Calculated properties

r2SCAN+D3(BJ)-ATM run on Li7TaO6 (R3), -1.2% uniaxial strain along [0001] finished: orientationally averaged electronic relative permittivity ε_r,∞ = 3.237, mean long-wavelength refractive index = 1.799, extraordinary minus ordinary refractive index = 0.030
HSE06+BSE run on strontium zirconium lead oxide (Sr4Zr3PbO12) (P-1) finished: refractive index at 589 nm including excitonic effects = 2.166
PET-OMat-S (machine-learned potential) run on Sr-Ru-Sn compound SrRuSn3 (I4mm) (remark: doubtful: the cell is unstable against strain in DFT) finished: B_0 = 59 GPa
vdW-DF3-opt2 run on ordered PbSe0.75Te0.25 (C2/m) finished: cell volume per atom = 30.4 A^3/atom
r2SCAN run on Co-V compound CoV (Pm-3m) finished: formation energy per atom = -0.17 eV atom⁻¹
PET-OMAD-S (machine-learned potential) run on Sc3As2 (R-3m) finished: softest optical mode frequency at q = 0 (negative if unstable) = -39.48 1/cm
PBEsol run on sodium lithium gold carbide (Na2LiAu3C6) (R32) finished: orientationally averaged electronic relative permittivity ε_r,∞ = 4.712, mean long-wavelength refractive index = 2.171
DD-r2SCANH run on silver cadmium gallium telluride (AgCd2GaTe4) (I-42m), (001) in-plane biaxial strain of +1%, no out-of-plane cell relaxation finished: theoretical VBM–CBM gap = 1.45 eV